First-principles data

According to HSE06 hybrid DFT, BeNaAgSiSe4 in I-4 (-2.4% uniaxial strain along [110], other dimensions held) has a calculated lowest direct bandgap of 2.775 eV.
At the HSE06 hybrid DFT level, In3 S3 Sb1 in Cm shows a calculated lowest direct bandgap of 0.724 eV.
According to r²SCAN+SOC, Cs2 H6 K1 Rh1 in Fm-3m has a calculated lowest direct bandgap of 2.919 eV.
At the HLE16 level, Hf2 S5 Se1 Ti1 in Cm shows a calculated lowest direct bandgap of 0.621 eV.
According to HSE06+D3(BJ), InBNAs in Amm2 has a calculated lowest direct bandgap of 1.894 eV.
Experimentally, unstrained HfO2 (phase not stated) has a smallest direct gap of 5.9 eV. According to r²SCAN+SOC, orthorhombic-II hafnium(IV) oxide (-2.4% biaxial strain in the (001) plane) has a calculated lowest direct bandgap of 3.876 eV.
At the DD-RSH-CAM level, YZnAsS in R-3m (on the lattice of YZnPS) shows a calculated lowest direct bandgap of 2.094 eV.
According to HSE06 hybrid DFT, Mg1 Na2 Se4 Sn1 in I-4 (at 0.5 GPa) has a calculated lowest direct bandgap of 2.683 eV.